Calculated properties

crystal, symmetry, case, functional, remark, specific surface energy [J/m²]
ternary skutterudite Ge3Ir2S3, R-3, (0001) surface, r2SCAN+rVV10, -, 1.4
ordered Hf₀.₅Zr₂.₅N₄, P2₁/m, (101)-oriented surface, r2SCAN, -, 1.8
Ga₄Ag₄Ba₃, Immm, (101)-oriented surface, r2SCAN, -, 0.7
Au₂Ag₃Sb, P-62m, (10-11)-oriented surface, r2SCAN+rVV10, -, 0.8
Hf₂O₃, P-4m2, (201)-oriented surface, r2SCAN, -, 1.7
Ge₃As₄, Pnma, (100)-oriented surface, r2SCAN, may be polar, 0.3
Al₁₂Sc₇Y₉La₃SbO₄₈, R3, (02-21)-oriented surface, r2SCAN, -, 1.5
WV₂Hf₂O₁₂, Pbcn, (110)-oriented surface, r2SCAN, perhaps lowered by a distortion, 0.8
HfSc₃Te₄, P-3m1, (10-13)-oriented surface, r2SCAN, -, 0.6
TiScB₄, P6/mmm, (10-13)-oriented surface, r2SCAN, -, 3.1
Mo₃Sb₄AsTe₂, I4/mmm, (112)-oriented surface, r2SCAN+rVV10, -, 1.2
rutile GeO2, P42/mnm, (100) surface, r2SCAN, -, 1.2